NiZn, (110) slab, ~8 Å thick
functional: DFT-PBEsol
electronic density of states near the Fermi level (within about 0.2 eV): 0.478 states/eV per atom